lithium calcium telluride LiCa₃Te₄ (space group Pm3̄m, cubic), (110) face by r2SCAN+rVV10 → surface formation energy 0.5 J/m2
Hf₄CN (space group P3̄m1, trigonal), (0001) face by r2SCAN → surface formation energy 2.0 J/m2
SrNi₄Sn₂ intermetallic (space group I4/mcm, tetragonal) by r2SCAN+rVV10 → spectral bandwidth of optical hyperbolicity 0.00 eV, C*_ab 4, lightness in CIE L*a*b* colour space 69.2, a* 2, color coordinate b* 3, lowest of the three principal plasma energies 3.13 eV
InCr(BO₃)₂ (space group R3̄, rhombohedral) by r2SCAN+U+rVV10 (remark: the magnetic order is undecided) → maximum local moment m_max 2.46 μ_B, spontaneous magnetization 0.37 T, energy change from FM to the most stable non-FM ordering 0.0 meV per magnetic atom
Sc₇As₂Te₂ (space group Imm2, orthorhombic) by r2SCAN+rVV10 → shear modulus μ 48 GPa, Young's modulus E 119 GPa
magnesium oxide MgO (space group Fm3̄m, cubic), wavelength: 355, thickness: 2000, diameter: 80, bias: 5, gap: G0W0, bands: semilocal by AMSET (on r2SCAN's bands) → electron drift mobility in the photodiode 234.4 cm² V⁻¹ s⁻¹, μ_p in the photodiode 15.4 cm² V⁻¹ s⁻¹
calcium tin oxide Ca₅Sn₃O (space group I4/mcm, tetragonal) by r2SCAN → calculated density 3.76 g cm⁻³, energy relative to the most stable decomposition products 84 meV/atom, cohesive energy 3.80 eV per atom, N(E_F) 0.44 per eV per atom
Zr4Co2In4Sn (space group Cmmm) by r2SCAN → calculated density 7.84 g cm⁻³, energy relative to the most stable decomposition products 36 meV/atom, cohesive energy 4.48 eV per atom, N(E_F) 0.43 per eV per atom
ScMnGe (space group P-62m) by r2SCAN+rVV10 → magnetic moment 0.0 Bohr magnetons per atom
BaMg4Si3 (space group P4/mmm), (112) surface by r2SCAN → surface formation energy 0.9 J/m2
Pt5Se4 (space group P21/c) by r2SCAN → Fermi velocity (RMS average) 4.84 10⁵ m/s, a-axis plasma frequency 3.48 eV, ω_p (E ∥ b) 3.40 eV, plasma frequency for light polarized along c 2.81 eV
YTa2Ga4 (space group I4/mmm) by the bands' velocities (r2SCAN, with PBEsol's spin-orbit correction) → r2SCAN plasma energy including any spin-orbit correction 3.48 eV
SiAsN₃ (space group P2₁, monoclinic), (010) face by r2SCAN (remark: may be polar) → surface formation energy 1.5 J/m2
L21 Cu₂ZrAl by r2SCAN → magnetic moment 0.0 Bohr magnetons per atom
magnesium aluminum nitride Mg₃Al₂N₄ (space group C2/c, monoclinic) by HSE06 → calculated smallest valence-to-conduction band separation at the same k-point 4.10 eV
calcium palladium silicide Ca₃PdSi₃ (space group Cmcm, orthorhombic) by anisotropic Eliashberg theory in r2SCAN → anisotropic Eliashberg T_c (r2SCAN, with any spin-orbit correction) 0.8 K
ordered MgTe₀.₇₅Se₀.₂₅ (space group P4̄m2, tetragonal) by r2SCAN with independent particles and G0W0's gap, at 589 nm → Δn at 589 nm (for hν < direct E_g) 0.011, refractive index n at 589 nm (below the direct band gap) 2.20
bismuth aluminum sulfide Bi₃AlS₆ (space group Cmc2₁, orthorhombic) by r2SCAN+rVV10 → calculated density 5.77 g cm⁻³, energy relative to the most stable decomposition products 34 meV/atom, cohesive energy 3.59 eV per atom
rucklidgeite (PbBi2Te4) (space group R-3m) by r2SCAN's bands fitted to HSE06's (with spin-orbit coupling) → energy gap E_g of the band structure used, at the HSE06+SOC level 0.19 eV
manganese cobalt silicide Mn₃Co₄Si (space group R3̄m, rhombohedral) by r2SCAN → volume per atom 11 Å³ per atom
MgCd2O3 (space group Cmc21) by AMSET without the carriers' screening of phonons (r2SCAN's bands fitted to HSE06's, with spin-orbit coupling) → ratio of POP to total scattering rate for holes in the pristine crystal at T = 900 K 80 %, best-to-worst-axis S²σ ratio at 900 K from AMSET, at the hole concentration that maximises the best-axis S²σ 1.2, peak thermoelectric power factor (PF) for holes along the most favorable axis calculated with AMSET at 900 K 3.4 μW/(cm K²), electrical conductivity σ computed with AMSET for 10¹⁹ cm⁻³ hole doping at 900 K 1 S/cm, hole mobility at p = 10¹⁹ cm⁻³ and 900 K (AMSET) 0.0 cm² V⁻¹ s⁻¹
silver zinc gallium telluride AgZnGaTe₃ (space group Cm, monoclinic) by HSEsol → magnetic moment 0.0 Bohr magnetons per atom
Tc2Si (space group Pnma) by r2SCAN → compression modulus 244 GPa
MgCN₂ (space group R3̄m, rhombohedral) by DD-r2SCANH → calculated E_g 6.6 eV